Q: What does rev-vdW-DF2//r2SCAN+rVV10 give for HfCl4 adsorbed on a full inhibitor layer of phenylphosphonic acid (bound by PhPO3H2 + OH* → PC6H5O3* + H* + H2O; 3.3 per nm²), less one molecule per cell, on amorphous HfO₂ surface bearing 6.7 OH groups per nm² (simulation cell cross-section 1.19 nm²) (remark: not checked against measurements; includes a rearrangement of the surface; one patch of a glass that a learned potential made)?
A: The molecular adsorption energy (negative if bound) is -1.30 eV.